Computed values

| Formula | Symmetry | Theory | Result |
|---|---|---|---|
| Rb₂KNpCl₆ | P2₁/c, monoclinic | HSE06 | calculated direct gap E_g^dir 3.83 eV |
| GeSiS3 | P21/c | HSE06 | calculated direct gap E_g^dir 2.90 eV; calculated electronic band gap E_g with SOC included 2.90 eV |
| rhombohedral LaCuO₃ | - | HSE06 | calculated direct gap E_g^dir 2.35 eV |
| Tl₂NbI₄Br₂ | C2/m, monoclinic | HSE06 | calculated direct gap E_g^dir 1.51 eV |
| BiCdInS₄ | Imma, orthorhombic | HSE06 | calculated direct gap E_g^dir 2.31 eV; calculated electronic band gap E_g with SOC included 1.39 eV; calculated min. direct gap (incl. SOC) 2.30 eV |
| NaPb2AcSe4 | I4/mmm | HSE06 | calculated direct gap E_g^dir 1.26 eV; calculated electronic band gap E_g with SOC included 0.48 eV; calculated min. direct gap (incl. SOC) 0.48 eV |
| KTl₂Sn₂Br₇ | Imm2, orthorhombic | HSE06 | calculated direct gap E_g^dir 2.26 eV; calculated electronic band gap E_g with SOC included 2.06 eV; calculated min. direct gap (incl. SOC) 2.06 eV |
| C6H9KO8 | P21 | HSE06 | calculated direct gap E_g^dir 6.35 eV; calculated electronic band gap E_g with SOC included 6.32 eV |